DFT results

ωB97M-V//ωB97X-D3(BJ) gives the gas-phase ion-pair formation e⁻ + AlCl2(OSiMe3) → AlCl2⁻ + OSiMe3⁺ (rearranged) + e⁻ (remark: not checked against measurements) a 0 K thermochemical limit for the reaction of 9.27 eV.
ωB97M-V/SMD//B3LYP-D4 gives silicon nitride Si-N scission by HF2⁻ with NH4⁺ (aqueous, cluster model Si(OH)3-N(SiH3)2) (3 more waters included explicitly, 1 mol dm⁻³ etchant with its components already associated, proceeds associatively) (remark: this method missed its lab check; ωB97M-V's Si-N barriers are far below those from measured etch rates) a gas-phase electronic energy component of the Gibbs free energy of activation at 25 °C of 11.7 kJ mol⁻¹, a continuum solvation term of the activation Gibbs energy ΔG‡ at 25 °C of -20.8 kJ mol⁻¹, a zero-point energy contribution to the Gibbs free energy of activation at 25 °C of 14.7 kJ mol⁻¹, a thermal enthalpy contribution to the Gibbs free energy of activation at 25 °C of -1.3 kJ mol⁻¹ and a −TΔS‡ at 25 °C of 58.4 kJ mol⁻¹.
rev-vdW-DF2 predicts that the dissociation of adsorbed MoO(OH) into adsorbed MoO2 and H on Mo(110) has a breaking O-H bond distance at the TS of 1.30 Å, an absolute value of the transition-state imaginary frequency, frozen slab of 1475 1/cm, a net adsorbate charge at the transition state from Bader analysis of -1.34 e and a zero-point energy correction to the forward activation energy of -0.18 eV.
scalar-relativistic r²SCAN predicts that an isolated pair of neutral Al and Se atoms (lowest electronic state found, head-on collision, by centre-of-mass energy) (remark: not checked against measurements) has a classical turning point at 1 eV of 1.647 Å, a classical turning point at 3 eV of 1.585 Å, a classical turning point at 10 eV of 1.440 Å, a classical turning point at 30 eV of 1.223 Å, a classical turning point at 100 eV of 0.930 Å and a classical turning point at 300 eV of 0.700 Å.
DFT (r2SCAN) predicts that migration of the Sb_As–V_As pair in CuAu-I ordered InGaAs2 (P-4m2) (an ordered alloy, path: the lowest for long-range travel, charge +1) (remark: not checked against measurements) has a diffusion energy barrier of 2.62 eV.
HSE06 on r²SCAN geometries gives an O atom (of a hydroxyl; neighbours Ga at 1.94 Å (which has 5 O), Zn at 2.25 Å (5 O), In at 2.39 Å (5 O); H at 0.969 Å; 0.97 Å from the defect) at an O vacancy holding two H (charge +2; as one H on metal and a hydroxyl; the missing O was bonded to 3 In and 1 Zn; nearest metals In at 2.0 Å, In at 2.3 Å, In at 2.4 Å, Zn at 2.4 Å and Zn at 3.0 Å) in amorphous InGaZnO4 (a-InGaZnO4) (remark: such values missed their lab check; a learned potential made the glass) a ¹⁷O C_Q of -6.56 MHz and an EFG asymmetry parameter η of 0.79.
r²SCAN+rVV10 gives the reaction P-O + H2O → P-OH + H-O of one molecule with one P-O bond in Si32P4O74 supercell representing PSG with Si/P = 8 (one bond chosen as representative, 1.59 Å long, coordination 4 O at the attacked P and 2 P at the leaving O, angle at that O 133°) (remark: the glass is a bond-switching model) a ZPE correction to the energy of the unreacted molecule next to the bond (relative to the free gas and bare glass) of 0.09 eV and a ΔE_ZPE for the reaction (starting from the free gas and the empty glass) of 0.12 eV.
transition-state theory on rev-vdW-DF2//r²SCAN+rVV10 gives BCl3 adsorbed on H-passivated Ge(100)-2×1 with each dimer atom bonded to one H (1.28 nm² periodic slab, gas held at 10 Pa) (remark: not checked against measurements) a log₁₀ of the equilibrium fractional surface coverage of the undissociated molecule at 250 °C, reactions excluded of -10.2.
DD-r²SCAN gives substitutional Re on the Si site in β-silicon nitride (total spin moment of 1 μB in the -4 charge state and 2 μB in the -5 charge state, with a metastable structure in the -4 charge state) (remark: one charge is never the lowest (negative U); a lower electronic state was found; an unsure charge correction) a (4−/5−) thermodynamic transition level above the valence band edge of 4.94 eV and a (4−/5−) thermodynamic transition level below the conduction band edge of 2.01 eV.
PBEsol on r²SCAN geometries predicts that substitutional Li solute on the Pt site at a coherent (111) twin boundary in Pt (platinum) (Fm-3m) (remark: not checked against measurements) has an E_seg at the site nearest the fault plane, negative for binding of 0.033 eV and a segregation energy at the lowest-energy site near the fault (negative = bound) of -0.023 eV.
r²SCAN+rVV10 gives the etch step *Ru + *OH + HF(g) → *Ru-F + H2O(g) (HF turning OH into H2O; once the site has reacted with 1 HF) on Ru(0001), with a quarter layer of O in hcp hollows (2×2) (surface area of 1.01 nm² per cell) a Ru-F distance of the newly formed bond in the product of 1.93 Å.
r²SCAN+rVV10 predicts that a 5-layer stack of BN in Ab Ba Cb Bc Cb stacking (sites lettered from the bottom, anions in capitals) (remark: not checked against measurements) has a binding energy per pair of adjacent layers of 21.40 meV/Å^2, an out-of-plane potential difference (top minus bottom, in vacuum) of -125.2 mV and an OOP 2D polarization (positive when pointing up) of -1.109 pC/m.
DFT (r2SCAN) predicts that Hf on Si's site next to interstitial H in α-quartz SiO2 (P3221) (charge -1, C1 symmetry) has a H–Si bond length at the defect (72-site supercell, single k-point) of 1.744 Å and a net spin magnetic moment of 0 μB.
ωB97X-D3(BJ) gives gaseous TaF4(NHMe)⁻ (doublet, anion of: tetrafluoro(methylamido)tantalum) an E_ZPE of 1.666 eV.
optB88-vdW//rev-vdW-DF2 predicts that surface decomposition of SiH2Br2* to SiH2Br* + Br* on the Si termination of tetragonal-phase WSi2(112) (remark: not checked against measurements) has a reaction energy at infinite separation of the adsorbed species of -1.35 eV.
RPBE//r²SCAN+rVV10 gives the reaction O-H* + butanal → O-(butanal·H)* on TiN(111) covered by a complete O layer continuing the N sublattice, with H on one third of the O atoms (A = 0.93 nm² per cell) (remark: not checked against measurements) an energy change from isolated reactants to adsorbed products, surface annealed of 0.38 eV.
HSE06 + transition-state theory with a kT/h prefactor predicts that a Si dangling bond (backed by two Si and one O) near the interface of SiO2 on Si(001) (1.2 Å into the Si from interface 1, total charge 0, reaction: Si• + H2O → Si-OH + H) (remark: one path at one site in one model; the released atom ends up bonded, not free; an end point may not be fully relaxed; more than one step, with one saddle converged; not checked against measurements) has a zero-point-corrected log10 of the reverse reaction rate in s⁻¹ at 125 °C of -1.5 and a zero-point-corrected log10 of the reverse reaction rate in s⁻¹ at 400 °C of 4.6.
B2GP-PLYP-D3(BJ)//ωB97X-D3(BJ) gives the gas-phase ion-pair formation e⁻ + RuCpMe(CO) → RuMe(CO)⁺ + Cp⁻ + e⁻ (remark: not checked against measurements) a 0 K thermochemical limit for the reaction of 9.83 eV.
LDA on r²SCAN+rVV10 geometries gives La impurity replacing Hf at the 180° DW on (010) in the polar o-phase (Pca2_1) of HfO2 (with the tetragonal pattern kept and the polar layers in register, at -1% biaxial strain across the polar axis, charge -1, defect at (0, 0, 0) of the non-polar parent's cell, one defect per 53 Å² of wall, wall moving with oxygen staying in its cation tetrahedron) (remark: not checked against measurements; the wall slides freely from some places; uncorrected for its images' field, which can attract the wall) an overall activation energy for the domain wall to cross the defect, easier direction of 0.464 eV and a ΔE_barrier for the DW to pass the defect, overall, harder direction of 0.766 eV.
hybrid DFT (HSE06) predicts that Ti_ads on free-standing monolayer puckered SnS (remark: the same atoms are lower as another defect; an unsure charge correction; such values missed their lab check) has a (2+/+) thermodynamic transition level above the valence band edge of 1.08 eV, a (2+/+) thermodynamic transition level below the conduction band edge of 1.15 eV and an ε(+2/+1) vs. vacuum of -4.13 eV.
rev-vdW-DF2//r²SCAN+rVV10 predicts that bis(ethylcyclopentadienyl)ruthenium adsorbed on a full inhibitor layer of butanal (bound by butanal → C4H7O* + ½ H2; 6.1 per nm²), less one molecule per cell, on clean Co(0001) surface (A = 1.47 nm² per cell) (remark: not checked against measurements; the reference layer relaxed to a lower form) has an adsorption energy for molecular (undissociated) adsorption, negative if favourable of -0.41 eV.
a collision-limit estimate on ωB97M(2)//PBE0-D3(BJ) predicts that the gas-phase reaction Ca(MeCp)2 → Ca(MeCp) + MeCp (remark: not checked against measurements) has a log₁₀ of the upper-bound high-pressure-limit rate coefficient in s⁻¹ at 200 °C of -21.3, a log₁₀ of the upper-bound high-pressure-limit rate coefficient in s⁻¹ at 300 °C of -14.1 and a log₁₀ of the upper-bound high-pressure-limit rate coefficient in s⁻¹ at 400 °C of -9.0.
r²SCAN+rVV10//rev-vdW-DF2 gives CH3C(CH2)OH adsorbed on the Rh (111) facet (remark: the same calculation in rev-vdW-DF2 missed its lab check on binding energies; the slab's lower magnetic state isn't used) a harmonic ΔG_ads at 200 °C, 10 Pa of -0.30 eV, a harmonic ΔG_ads at 300 °C, 10 Pa of -0.02 eV and a harmonic ΔG_ads at 400 °C, 10 Pa of 0.26 eV.
r²SCAN+rVV10 gives wurtzite Al0.75Sc0.25N with Zn on 6.25% of the cation sites and compensating vacancies on 2.08% of the N sites (stress-free, one quasi-random Al33Sc12Zn3N47 cell, lowest unconstrained path found for polarization reversal in 48 formula units) a transition-state cell volume normalized per cation site of 22.89 Å3, a transition-state c/a ratio of 1.524 and a computed band gap (at the transition state) of 1.64 eV.